- amorphous In-Zn oxide (In:Zn = 1:3), Zn atom (with a share of the trapped electrons; neighbours O at 1.98, 2.06 and 2.07 Å; nearest metal Zn at 2.61 Å; 1.7 Å from the defect) at an O vacancy (charge 0; the missing O was bonded to 1 In and 3 Zn; nearest metals Zn at 1.7 Å, Zn at 1.8 Å, In at 2.0 Å, Zn at 2.4 Å and In at 3.3 Å): LAK ΔSCF on r²SCAN geometries (remark: not checked against measurements; a learned potential made the glass) core-level Zn 2p binding-energy shift (relative to its element's mean in the defect-free film) 0.14 eV
- acetone adsorbed on Si(100)-(2×1), with one Cl on each dimer atom, coverage 0.85 per nm², reacted: its O on 1 Si, 1 of its C on 1 Si, inserted into a surface bond, and in the surface 1 Si-Si bond opened: r²SCAN+rVV10 (remark: not checked against measurements; other products may be lower) reactive adsorption energy from the gas (negative if exothermic) -0.65 eV
- the aqueous cleavage of the Si-O bond of Si(OH)2F-OSi(OH)3 (a cluster model of SiO2) by H2O2 (keeping its O-O bond), 3 further explicit waters, etchant at 1 mol/L, associative path: ωB97M-V/SMD//B3LYP-D4 (remark: this method missed its lab check) gas-phase electronic part of the Gibbs energy barrier at 25 °C -18.6 kJ/mol, continuum solvation part of the Gibbs energy barrier at 25 °C 24.8 kJ/mol, zero-point part of the Gibbs energy barrier at 25 °C 10.0 kJ/mol, thermal enthalpy part of the Gibbs energy barrier at 25 °C -4.1 kJ/mol, entropic (-TΔS) part of the Gibbs energy barrier at 25 °C 63.8 kJ/mol
- an isolated pair of neutral Ge and Os atoms, lowest electronic state found, classical scattering by the repulsive part of the potential, Ge striking Os at rest, by laboratory energy: scalar-relativistic r²SCAN (remark: not checked against measurements) nuclear stopping cross section (at 138 eV) 253 eV Å², nuclear stopping cross section (at 415 eV) 492 eV Å², nuclear stopping cross section (at 1382 eV) 932 eV Å², nuclear stopping cross section (at 4145 eV) 1580 eV Å²